{"formula": "elementary step RuO(CHD)* → RuO* + CHD* over Ru(10-15)", "case": "chd: 1,3-cyclohexadiene", "xc": "RPBE//rev-vdW-DF2", "activation barrier from the adsorbed reactant [eV]": 0.37}